DFT results

When Co (cobalt) in Fm3̄m, No. 225 is calculated with GGA-PBEsol, the cell parameter a is 3.470 Å, the theoretical density is 9.371 g/cm³, the mean NN distance is 2.453 Å and the min. internuclear distance is 2.453 Å. Experimentally, it has a = 3.545 Å (α (fcc), above 422 °C) and a density of 8.7 g/cm³ (α, fcc, high-temperature phase).
We ran GGA-PBEsol on Al₂PSb in P4̄m2, No. 115 and found that its cell parameter a is 4.105 Å and its c is 5.828 Å.
We ran r²SCAN on Ge substituting for Si (site 1 of 4) in TiPt3Si4 in Pm (1 in 16) and found that its cell parameter a is 5.544 Å, its unit cell dimension b is 3.579 Å, its c is 6.204 Å, its avg. dopant–NN distance (8 neighbors) is 2.666 Å and its ΔV_atom/V_atom is 0.643 %.
We ran GGA-PBE on Al₃Zn in Pm3̄m, No. 221 and found that its cell parameter a is 4.021 Å, its theoretical density is 3.738 g/cm³, its mean NN distance is 2.843 Å and its min. internuclear distance is 2.843 Å.
We ran GGA-PBE on VPtNi in Imm2, No. 44 and found that its cell parameter a is 2.687 Å, its unit cell dimension b is 3.654 Å, its c is 8.022 Å, its theoretical density is 12.85 g/cm³, its mean NN distance is 2.604 Å and its min. internuclear distance is 2.592 Å.
When monoclinic InGaO3 in C2/m is calculated with GGA-PBEsol, the cell parameter a is 13.00 Å, the unit cell dimension b is 3.230 Å, the c is 6.015 Å and the conventional unit cell angle β is 101.8 °.
We ran r²SCAN on As substituting for Ge (site 2 of 2) in GeSi6 in Cm (1 in 6) and found that its cell parameter a is 6.703 Å, its unit cell dimension b is 3.863 Å, its c is 22.17 Å, its avg. dopant–NN distance (4 neighbors) is 2.420 Å and its ΔV_atom/V_atom is -0.221 %.
We ran GGA-PBE on Ti₄TeS₃ in P6̄m2, No. 187 and found that its cell parameter a is 3.359 Å and its c is 13.41 Å.
We ran r²SCAN on rock-salt tin selenide in Fm3̄m, No. 225 and found that its cell parameter a is 6.019 Å. In experiments on it, a = 6.02 Å (cF8).
We ran r²SCAN on Cd substituting for Cu in stannite Cu₂HgGeS₄ (10% Cd substitution) and found that its cell parameter a is 5.584 Å, its c is 10.49 Å, its avg. dopant–NN distance (4 neighbors) is 2.538 Å and its ΔV_atom/V_atom is 2.771 %.
We ran GGA-PBE on zinc-blende gallium nitride and found that its cell parameter a is 4.548 Å. As measured, it has a = 4.5 Å (cubic).
When CsCl-type CsI in Pm-3m is calculated with GGA-PBEsol, the cell parameter a is 4.513 Å, the theoretical density is 4.693 g/cm³, the mean NN distance is 3.909 Å and the min. internuclear distance is 3.909 Å. Experiment gives CsI (Pm-3m) a = 4.568 Å (298 K) and a density of 4.52 g/cm³ (single crystal, 293 K).
When RuNiSi2 in P21 is calculated with r²SCAN, the cell parameter a is 4.559 Å, the unit cell dimension b is 4.611 Å and the c is 4.565 Å.
When WRu3O8 in P2/m is calculated with GGA-PBE, the cell parameter a is 4.628 Å, the unit cell dimension b is 3.059 Å, the c is 9.279 Å, the theoretical density is 7.773 g/cm³, the mean NN distance is 1.949 Å and the conventional unit cell angle β is 90.55 °.
When SiCO₄ in C222₁, No. 20 is calculated with GGA-PBE, the cell parameter a is 6.338 Å, the unit cell dimension b is 6.343 Å, the c is 6.305 Å, the theoretical density is 2.728 g/cm³, the mean NN distance is 1.433 Å and the min. internuclear distance is 1.389 Å.
We ran GGA-PBE on InGa4As5 in Imm2 and found that its cell parameter a is 4.136 Å, its unit cell dimension b is 20.69 Å, its c is 5.847 Å, its theoretical density is 5.100 g/cm³, its mean NN distance is 2.512 Å and its min. internuclear distance is 2.497 Å.